Calculated properties

HSE06 with spin-orbit coupling gives PbS2Sn (R-3m) a band gap by HSE06 with spin-orbit coupling of 0.00 eV and an inversion energy by HSE06 (negative if inverted) of -0.01 eV.

HSE06 with spin-orbit coupling predicts that Ba2Pb (P63/mmc) has a band gap by HSE06 with spin-orbit coupling of 0.00 eV, an inversion energy by HSE06 (negative if inverted) of -1.16 eV and a topological band gap by HSE06 of 0.00 eV.

HSE06 with spin-orbit coupling predicts that Pb2Ra (P-3m1) has a band gap by HSE06 with spin-orbit coupling of 0.00 eV, an inversion energy by HSE06 (negative if inverted) of -2.96 eV and a topological band gap by HSE06 of 0.00 eV.

HSE06 with spin-orbit coupling gives O2Po (P42/mmc) a band gap by HSE06 with spin-orbit coupling of 0.00 eV, an inversion energy by HSE06 (negative if inverted) of -0.22 eV and a topological band gap by HSE06 of 0.00 eV.

HSE06 with spin-orbit coupling gives Bi4STe2 (R-3m) a band gap by HSE06 with spin-orbit coupling of 0.00 eV and a topological band gap by HSE06 of 0.00 eV.

HSE06 with spin-orbit coupling predicts that GeSbSe (P-3m1) has a band gap by HSE06 with spin-orbit coupling of 0.00 eV and an inversion energy by HSE06 (negative if inverted) of -0.06 eV.

HSE06 with spin-orbit coupling predicts that LaSbTe (P21/m) has a band gap by HSE06 with spin-orbit coupling of 0.00 eV and a topological band gap by HSE06 of 0.00 eV.

HSE06 with spin-orbit coupling gives Bi4Po3 (R-3m) a band gap by HSE06 with spin-orbit coupling of 0.00 eV, an inversion energy by HSE06 (negative if inverted) of -0.36 eV and a topological band gap by HSE06 of 0.00 eV.

HSE06 with spin-orbit coupling gives PbPo (P63/mmc) a band gap by HSE06 with spin-orbit coupling of 0.00 eV, an inversion energy by HSE06 (negative if inverted) of -1.06 eV and a topological band gap by HSE06 of 0.00 eV.

HSE06 with spin-orbit coupling gives GeS (C2/m) a band gap by HSE06 with spin-orbit coupling of 0.00 eV and an inversion energy by HSE06 (negative if inverted) of 0.26 eV.

HSE06 with spin-orbit coupling predicts that Bi8Te3 (R-3m) has a band gap by HSE06 with spin-orbit coupling of 0.00 eV and a topological band gap by HSE06 of 0.00 eV.

HSE06 with spin-orbit coupling predicts that Bi3Sr (C2/m) has a band gap by HSE06 with spin-orbit coupling of 0.00 eV, an inversion energy by HSE06 (negative if inverted) of 0.03 eV and a topological band gap by HSE06 of 0.00 eV.